HSE06 predicts that the (11-20) surface of Ti3AgS6 (R-3) (8.8 Å film) (remark: doubtful: it includes the strain energy of another functional's geometry) has a surface formation energy of 0.44 J m-2.

PBEsol predicts that the (100) surface of Ir3CuZn4 (I4/mmm) (10.5 Å film) has a workfunction of 5.07 eV.

HSE06 predicts that Sn-site In in Rh6SnSb (Fm-3m) (1 in 4) has a N(E) within ~0.4 eV of E_F of 0.533 states/eV per atom.

HSE06 predicts that a neutral Ga-on-Fe antisite in CrFe2GaC (P4/mmm) (30-atom cell, from the pure elements) (remark: doubtful: it includes the strain energy of another functional's geometry) has a formation energy E_f of 1.38 eV.

PBEsol gives Mg2AgAlSe4 (I-42m) an average electron effective mass of 0.16 mₑ.

PBE0 gives ordered Hg0.2Zn0.8Se0.6S0.2Te0.2 (Pm) a computed bandgap energy of 0.78 eV.

HSE06 predicts that a neutral Ba-site vacancy (site 3 of 3) in ordered BaSe0.25Te0.75 (Pmmm) (32-atom cell, from the pure elements) (remark: doubtful: it includes the strain energy of another functional's geometry) has a formation energy E_f of 7.03 eV.

LDA predicts that Mo-site Pb in beta-MoGe2 (1 in 9) (remark: doubtful: it includes the strain energy of another functional's geometry) has a ΔE_sub of 4.85 eV.

HSE06 gives Sr5CaSSe3Te2 (Cm) a mixing enthalpy with respect to C2/m Ca6SSe3Te2 and C2/m Sr6SSe3Te2 of 14.00 meV/atom.

r²SCAN+rVV10 predicts that the (001) surface of MgZrRh (Pnma) (8.2 Å film) (remark: doubtful: it includes the strain energy of another functional's geometry) has a surface formation energy of 1.96 J m-2.

r²SCAN+rVV10 predicts that a neutral Fe vacancy (8-fold site) in FeCoAl (P3m1) (36-atom cell, from the pure elements) has a formation energy E_f of 1.89 eV.

r2SCAN gives a neutral Al-site vacancy in ordered In0.4Ga0.2Al0.4N (I-4m2) (50-atom cell, from the pure elements) a formation energy E_f of 9.12 eV.

MACE-MPA-0 (machine-learned potential) gives a neutral C-on-Si antisite (site 3 of 7) in Si13C (Imm2) (28-atom cell, C-rich) a formation energy E_f of 1.88 eV.

r2SCAN predicts that Ru substituting for Hf in rock-salt HfC (Fm-3m) (1 in 16) has a ΔE_sub of 4.48 eV.

SevenNet-0 (machine-learned potential) gives Hf6GaP2 (P-62m) a second-order elastic constant C44 of 52.97 GPa, a Poisson's ratio (Hill) of 0.366, a polycrystalline longitudinal sound velocity of 4.022 km s⁻¹, a polycrystalline transverse sound velocity of 1.847 km s⁻¹ and a θ_D^el of 233.5 K.

HSE06 predicts that Ta-site Fe (site 2 of 2) in 4Hb-TaSe2 (P63/mmc) (1 in 12) (remark: doubtful: it includes the strain energy of another functional's geometry) has a ΔE_sub of 2.84 eV.

PBEsol+DMFT predicts that Co5Pt4 (I4/mmm) has a computed bandgap energy of 0.00 eV.

optB88-vdW predicts that Ca2MgTeS2 (Immm) has a strong-absorption onset (α = 10 μm⁻¹) of 3.093 eV, a reflectance R at λ = 589 nm of 22.63 %, an optical constant n at 589 nm of 2.815, an absorption index k at 589 nm of 0.008, an optical constant n at 193 nm of 2.039 and an absorption index k at 193 nm of 2.321.

PET-OMAD-S (machine-learned potential) predicts that ordered Cd0.5Hg0.5S0.5Se0.5 (Pmn21) has a bulk modulus B of 54 GPa.

LDA predicts that the SrPdSi (001) surface (P213) (9.7 Å film) (remark: doubtful: it includes the strain energy of another functional's geometry) has a surface formation energy of 1.26 J m-2.

MACE-MPA-0 (machine-learned potential) gives CoNiAl6 (R3m) a Hill-averaged shear modulus G_H of 39.75 GPa, a Hill-averaged Young's modulus of 106.1 GPa, a second-order elastic constant C11 of 169.3 GPa, a second-order elastic constant C12 of 93.04 GPa, a second-order elastic constant C13 of 68.80 GPa and a second-order elastic constant C33 of 165.5 GPa.

PBEsol predicts that O-site Cl in MnRhAsO (P4/nmm) (1 in 8) has a ΔE_sub of 2.60 eV.

HSE06+D3 predicts that a sheet of PH4Br (P4/nmm) (3 layers) has an energy of cleavage of 0.84 J m-2.

r²SCAN+rVV10 gives P-site As (site 2 of 3) in InAl4N2P3 (R3m) (8.33% As) a computed energy gap between occupied and unoccupied states of 0.000 eV.